Simulation summary

Calculations on tetragonal Al2Rh [P4/mmm] ([100]–[001] shear strain: +6.75%) with r2SCAN yield a frequency of the lowest Γ-point optical mode (negative values denote imaginary frequencies) of 161.0 cm-1. With PET-OMat-S (machine-learned potential), we obtain for wurtzite aluminum antimonide (under uniaxial strain of -2.25% in the [0001] direction) a frequency of the lowest Γ-point optical mode (negative values denote imaginary frequencies) of 45.73 cm-1. Calculations on trigonal MgO3Zn2 [P3m1] (ε_biax = +0.75% in the (0001) plane) with PET-MAD-S 1.6 (machine-learned potential) yield a frequency of the lowest Γ-point optical mode (negative values denote imaginary frequencies) of 83.28 cm-1. Calculations on tetragonal Hf4N5W [I4/mmm] with PET-MAD-S 1.6 (machine-learned potential) yield a frequency of the lowest Γ-point optical mode (negative values denote imaginary frequencies) of -125.9 cm-1. Calculations on hexagonal Be5Zn [P6/mmm] with PET-OMAD-S (machine-learned potential) yield a frequency of the lowest Γ-point optical mode (negative values denote imaginary frequencies) of -76.63 cm-1. With WC, we obtain for KBaI3 [R-3] a frequency of the lowest Γ-point optical mode (negative values denote imaginary frequencies) of 24.87 cm-1. Calculations on monoclinic HfSe4Ta [P2/m] (ε_biax = -1.2% in the (100) plane) with PBE+D3(BJ) yield a frequency of the lowest Γ-point optical mode (negative values denote imaginary frequencies) of 80.30 cm-1. Calculations on trigonal CdHgSTe [P3m1] (ε_biax = -2% in the (0001) plane) with PBEsol yield a frequency of the lowest Γ-point optical mode (negative values denote imaginary frequencies) of 19.23 cm-1. Calculations on tetragonal BaCaCd2O4 [P4/mmm] with MACE-MPA-0 (machine-learned potential) yield a frequency of the lowest Γ-point optical mode (negative values denote imaginary frequencies) of -130.4 cm-1. Calculations on Ag2GaAlO4 [P-3m1] with MACE-MPA-0 (machine-learned potential) yield a frequency of the lowest Γ-point optical mode (negative values denote imaginary frequencies) of 54.04 cm-1. Calculations on orthorhombic zirconium titanate [Cmmm] with PBE yield a frequency of the lowest Γ-point optical mode (negative values denote imaginary frequencies) of -210.5 cm-1. With WC, we obtain for antifluorite potassium sulfide a frequency of the lowest Γ-point optical mode (negative values denote imaginary frequencies) of 126.8 cm-1. With LDA, we obtain for hexagonal CGe3 [P-6m2] a frequency of the lowest Γ-point optical mode (negative values denote imaginary frequencies) of 54.59 cm-1. With PET-OMat-S+D3(BJ) (machine-learned potential), we obtain for trigonal GeP2Si [P3m1] a frequency of the lowest Γ-point optical mode (negative values denote imaginary frequencies) of 73.54 cm-1. Calculations on hexagonal BiCd2Cl [P-6m2] with PBE yield a frequency of the lowest Γ-point optical mode (negative values denote imaginary frequencies) of -35.24 cm-1. With PET-MAD-S 1.6+D3(BJ) (machine-learned potential), we obtain for trigonal Al2As3Ga [P3m1] (ε_biax = +1.2% in the (0001) plane) a frequency of the lowest Γ-point optical mode (negative values denote imaginary frequencies) of 62.60 cm-1. Calculations on rhombohedral HfP2Zn [R3m] (at p = 4 GPa) with PBE yield a frequency of the lowest Γ-point optical mode (negative values denote imaginary frequencies) of 38.89 cm-1. With PBEsol, we obtain for cubic Co3Fe [Pm-3m] (with the lattice vectors of Pt3Fe) a frequency of the lowest Γ-point optical mode (negative values denote imaginary frequencies) of 75.72 cm-1. With PBEsol, we obtain for ferroelectric LiTaO3 [R3c] (+2.4% biaxial strain in the (0001) plane, other dimensions held) a frequency of the lowest Γ-point optical mode (negative values denote imaginary frequencies) of 129.4 cm-1. With PET-OMat-S (machine-learned potential), we obtain for orthorhombic Bi2O6RuTi [Pmm2] a frequency of the lowest Γ-point optical mode (negative values denote imaginary frequencies) of -174.5 cm-1. Calculations on tetragonal O5VW [I4mm] with PET-OMat-S (machine-learned potential) yield a frequency of the lowest Γ-point optical mode (negative values denote imaginary frequencies) of -556.2 cm-1. With PBEsol, we obtain for BaSrHf2O6 [Imm2] (at 20 GPa) a frequency of the lowest Γ-point optical mode (negative values denote imaginary frequencies) of -31.30 cm-1, an average ε∞ of 4.694 and a n_avg (long-wavelength limit, mean over directions) of 2.167. With PBEsol+D3(BJ), we obtain for LiGa [Fd-3m] (on the lattice of LiAl) a frequency of the lowest Γ-point optical mode (negative values denote imaginary frequencies) of 169.6 cm-1. Calculations on rhombohedral AlInN5Sc3 [R3m] with PBE yield a frequency of the lowest Γ-point optical mode (negative values denote imaginary frequencies) of 96.66 cm-1, an average ε∞ of 8.967 and a n_avg (long-wavelength limit, mean over directions) of 2.995.